V_Cu^{0} (next to 4 Al, 7 Cu and 3 Ru) in Ru2Cu7Al3 intermetallic in P3m1, #156 (36-atom host supercell) was studied in GGA-PBEsol, where its density of states N(E) averaged over approximately EF ± 0.4 eV equals 0.503 states/eV per atom.

Within r²SCAN+SOC, a neutral Ga-on-Mg antisite (12-fold site) in Mg4CuGa in C2/c (24-atom cell) is found to have a density of states N(E) averaged over approximately EF ± 0.4 eV of 0.338 states/eV per atom.

Within r²SCAN+SOC, Pb substituting for Bi in Sr4GaBi in C2/c (1 in 4) is found to have a density of states N(E) averaged over approximately EF ± 0.4 eV of 0.657 states/eV per atom.

Within WC, LiRuO3 in R-3c (remark: doubtful: a missing or small moment may come from starting with too little spin, or none) is found to have a density of states N(E) averaged over approximately EF ± 0.4 eV of 0.625 states/eV per atom.

Within mBEEF, Ba2SrMg in P4mm is found to have a density of states N(E) averaged over approximately EF ± 0.4 eV of 1.280 states/eV per atom.

Within HSE, ordered VNi5As0.5P0.5 in I4/mmm, #139 is found to have a density of states N(E) averaged over approximately EF ± 0.4 eV of 0.279 states/eV per atom, a spin polarisation in the vicinity of the Fermi level of 42.13 % and a largest atomic spin magnetic moment of 1.623 μ_B.

FeIr3Rh12 intermetallic in P4/mmm, #123 was studied in r²SCAN+rVV10, where its density of states N(E) averaged over approximately EF ± 0.4 eV equals 1.121 states/eV per atom, its spin polarisation in the vicinity of the Fermi level equals 3.52 % and its largest atomic spin magnetic moment equals 3.394 μ_B.

NbW2Mo in Fm-3m was studied in GGA-PBEsol, where its density of states N(E) averaged over approximately EF ± 0.4 eV equals 0.434 states/eV per atom, its Hill-averaged shear modulus GH equals 112.4 GPa, its E_Hill equals 296.8 GPa, its elastic stiffness coefficient c11 equals 459.0 GPa, its elastic stiffness coefficient c12 equals 183.4 GPa and its elastic stiffness coefficient c44 equals 98.05 GPa.

Within r²SCAN, manganese aluminum (MnAl) in Pm-3m, #221 is found to have a density of states N(E) averaged over approximately EF ± 0.4 eV of 0.508 states/eV per atom, a spin polarisation in the vicinity of the Fermi level of -39.33 % and a largest atomic spin magnetic moment of 3.377 μ_B. Experiment gives MnAl (τ, P4/mmm) an ordered moment of 1.94 μB (for Mn).

Within OFR2, Ba2Sr3Ga5Sn in P-6m2 (remark: doubtful) is found to have a density of states N(E) averaged over approximately EF ± 0.4 eV of 0.315 states/eV per atom.

Sb4AsTe7 in P-3m1 was studied in HISS, where its density of states N(E) averaged over approximately EF ± 0.4 eV equals 0.337 states/eV per atom.

hafnium vanadium hydride (HfV2H4) in I4_1/a, #88 was studied in HISS+SOC, where its density of states N(E) averaged over approximately EF ± 0.4 eV equals 0.201 states/eV per atom.

Mn5Si3-type Y5Si3 was studied in GGA-PBEsol, where its density of states N(E) averaged over approximately EF ± 0.4 eV equals 0.682 states/eV per atom.

Within LDA, V substituting for Ti in MoSi2-type Ti2Pd in I4/mmm (25% V) is found to have a density of states N(E) averaged over approximately EF ± 0.4 eV of 1.006 states/eV per atom.

SrPtZn in Pnma was studied in r²SCAN+SOC, where its density of states N(E) averaged over approximately EF ± 0.4 eV equals 0.333 states/eV per atom.

NbW3Se4Te4 in Pm, #6 was studied in LDA, where its density of states N(E) averaged over approximately EF ± 0.4 eV equals 0.383 states/eV per atom.

LaNi2In intermetallic in P6_3/mmc, #194 was studied in r²SCAN+SOC, where its density of states N(E) averaged over approximately EF ± 0.4 eV equals 0.690 states/eV per atom.

Within r²SCAN+D3(BJ), a neutral Zr-on-Hf antisite in Hf2ZrTaS8 in C2/m (36-atom cell) is found to have a density of states N(E) averaged over approximately EF ± 0.4 eV of 0.303 states/eV per atom.

Within BEEF-vdW, MgLu3Rh3ZnCu in Pm, #6 is found to have a density of states N(E) averaged over approximately EF ± 0.4 eV of 0.450 states/eV per atom.

Within LDA, Rh_Co in Hf3Co intermetallic in Cmcm, #63 (dopant: Rh, 25%) is found to have a density of states N(E) averaged over approximately EF ± 0.4 eV of 1.170 states/eV per atom.

Sc substituting for Ca in CaMg2La in Fm-3m (1 in 8) was studied in GGA-PBEsol, where its density of states N(E) averaged over approximately EF ± 0.4 eV equals 0.970 states/eV per atom.

Within MS-B86bl, Ti3S2SeTe3 in R3 is found to have a density of states N(E) averaged over approximately EF ± 0.4 eV of 0.458 states/eV per atom.

Within r²SCAN+SOC, Se substituting for N in Yb2CN2O2 in P-3m1 (1 in 8) is found to have a density of states N(E) averaged over approximately EF ± 0.4 eV of 2.605 states/eV per atom.

Ge_Ni^{0} (4-fold site) in yttrium nickel iridium germanide (Y2Ni3IrGe4) in P-4m2, #115 (30-atom host supercell) was studied in HISS, where its density of states N(E) averaged over approximately EF ± 0.4 eV equals 0.300 states/eV per atom.